1. Cs2AgNbS4 [Fddd]: r2SCAN+rVV10 electron effective mass 3.71 m_e
2. YCuSn [F-43m]: r2SCAN calculated band gap 0.00 eV
3. O₆TeY₂ [P2₁2₁2₁, #19]: r2SCAN bulk modulus 142 GPa
4. C₅Sc₃Ti₃ [Cm, #8]: r2SCAN bulk modulus 157 GPa